BeSnPSb (No. 9) by DFT-HSE06 -> calculated smallest direct gap 0.890 eV
K₃CuS₂ (No. 141) by DFT-HSE06 -> calculated smallest direct gap 3.346 eV
CsCl-type LaIn by WC -> N(E) within ~0.2 eV of EF 0.596 states/eV per atom, mean Fermi velocity ⟨vF⟩ 3.305 10⁵ m/s, isotropic shear modulus μ (Hill approximation) 20.66 GPa, VRH Young's modulus 55.10 GPa, C11 65.09 GPa, C12 50.07 GPa
Ti6Bi2O (C2/m) by DFT-r2SCAN -> calculated band gap 0.00 eV
In4N3P (Cm) by MS0 -> relative energy vs. Pm ordering -2.813 meV per atom
C₂₀H₁₆Cl₄Cu₄P₄ (No. 2) by rVV10 (remark: doubtful) -> mh* (harmonic average over directions) 6.734 mₑ
IrAgNi₂Al₄ (No. 107) by DFT-r2SCAN -> mass per unit volume 8.182 g/cm^3, mean NN distance 2.533 Å, lattice constant a 4.151 Å, lattice parameter c 12.38 Å, mean Ag-site bond distance (CN = 14) 2.794 Å
Zr₄Fe₇Ge₆ (No. 229), +3% isotropic strain within the (001) plane by DFT-PBEsol (remark: doubtful) -> net magnetization 0.31 μ_B/atom
Hf₂Ti₂IrCu (No. 123), -3.6% isotropic strain within the (001) plane by DFT-r2SCAN -> N(E) within ~0.2 eV of EF 0.493 states/eV per atom, E_strained − E_unstrained 31.18 meV per atom, mean in-plane stress σ∥ (positive = tensile) -8.345 GPa
Bi₂TeO₆ (No. 41), -1.5% isotropic strain within the (001) plane by DFT-PBEsol -> average volume per atom 13.2 Å³/atom
mercury selenide (HgSe) (No. 194) by vdW-DF3-opt1 -> formation energy from the elements -0.04 eV per atom [measured: HgSe (sphalerite, F-43m): formation enthalpy -58.6 kJ/mol, or -0.304 eV/atom]
BaAl₂GeO₆ (No. 148) by MACE-MPA-0+D3(BJ) (machine-learned potential) -> wavenumber of the lowest-lying optical phonon at the Brillouin zone centre (negative if imaginary) 55.08 cm⁻¹
C6H5N3OS (P21), at 6 GPa by HSE06+BSE -> binding energy of the lowest Q = 0 exciton 1.865 eV, E_opt (first bright exciton) 2.602 eV
Hf2MoIn (P4/mmm) by DFT-r2SCAN -> bulk modulus B 133 GPa
Mg₄SSe₂Te (No. 121) by r2SCAN-L -> formation energy from the elements -1.33 eV per atom
KLiMg₃O₄ (No. 8) by DFT-HSE06 (remark: doubtful: the result may have an error that comes from the set-up or the analysis) -> average Mg-site bond length (first coordination sphere) 1.972 Å
C14H12O8S4 (P-1), +1% biaxial strain in the (001) plane by HSE06+D3 -> longest C bond length in the first coordination shell 1.485 Å
Hf₂TiAl₃C₂ (No. 156) by DFT-PBEsol -> calculated band gap 0.00 eV
germanium tetrafluoride (GeF₄) (No. 217), at p = 2 GPa by TASK -> calculated smallest direct gap 7.809 eV
ZnHg₄Se₂Te₃ (No. 119), +1% isotropic strain within the (001) plane by DFT-PBEsol -> E_strained − E_unstrained 0.806 meV per atom, mean in-plane stress σ∥ (positive = tensile) 0.428 GPa
Cu2TiSe2Te (Imm2) by r2SCANh -> calculated band gap 1.11 eV
BaYAlO₄ (No. 107) by DFT-PBEsol -> isotropic shear modulus μ (Hill approximation) 74.55 GPa, VRH Young's modulus 186.1 GPa, C11 237.7 GPa, C12 113.3 GPa, C13 77.55 GPa
SnSi2O6 (C222), -2.4% biaxial strain in the (001) plane by CHGNet 0.3.0 (machine-learned potential) -> average volume per atom 16.6 Å³/atom
GeAs₂Te₄ (No. 160), R3m site ordering, fraction of unlike pairs = 30% by rev-vdW-DF2 -> formation energy from the elements -0.04 eV per atom